Computed values

As measured, Gd2Ge2O7 (phase not stated) has a refractive index of 1.922. With HSE06, on the structure from r2SCAN, of the electrons alone, at long wavelengths, we obtain for Gd2Ge2O7 (gadolinium pyrogermanate) (space group P1, No. 1) a birefringence at the HSE06 level of 0.016 and a HSE06 refractive index of 1.878.